{"compound": "triclinic Lu3CuO6", "space_group": "P-1", "method": "GGA-PBEsol", "lowest zone-center optical phonon frequency (negative if imaginary) [1/cm]": 77.46}
{"compound": "tetragonal gallium vanadate", "space_group": "I-4", "system": "under an applied pressure of 6 GPa", "method": "HSE", "lowest zone-center optical phonon frequency (negative if imaginary) [1/cm]": 152.1}
{"compound": "monoclinic Au5Sn", "space_group": "C2", "method": "mBEEF", "ΔH_f [eV per atom]": -0.06, "experiment": "Au5Sn (ζ′, hcp, R32): formation enthalpy = -34.8 kJ/mol"}
{"compound": "trigonal BaCo2F6", "space_group": "P-31m", "system": "+1.6% uniaxial deformation along [11-20]", "method": "r²SCAN", "net magnetization [μ_B/atom]": 0.67}
{"compound": "RbHS", "space_group": "Cmcm", "system": "-1% biaxial strain in the (001) plane", "method": "BEEF-vdW", "calculated band gap E_g [eV]": 3.13}
{"compound": "tetragonal Cu2AlBSe4", "space_group": "I-4", "method": "r²SCAN", "mean atomic volume [Å³/atom]": 19.2}
{"compound": "tetragonal Sr3Sc2O7", "space_group": "I4/mmm", "method": "optB86b-vdW", "calculated band gap E_g [eV]": 0.00}
{"compound": "Rb2AuAs", "space_group": "Cmcm", "method": "AM05", "lowest zone-center optical phonon frequency (negative if imaginary) [1/cm]": 38.07}